Task: estimate the r2SCAN+rVV10 result for the Mössbauer signal from 121Sb nuclei in AgSbSe₂ (space group #8).
Answer: antimony isomer shift referenced to InSb -4.90 mm/s, signed quadrupole coupling constant (QCC) of Sb 7.08 mm/s, V_zz at the Sb nucleus -16.2 ×10²¹ V/m² and (V_xx − V_yy)/V_zz at the Sb site 0.06

Task: estimate the r2SCAN meta-GGA result for the Mössbauer signal from 121Sb nuclei in Sc₄BiSbSe₂ (space group #10).
Answer: antimony isomer shift referenced to InSb 1.51 mm/s, signed quadrupole coupling constant (QCC) of Sb 0.20 mm/s, V_zz at the Sb nucleus -0.45 ×10²¹ V/m² and (V_xx − V_yy)/V_zz at the Sb site 0.50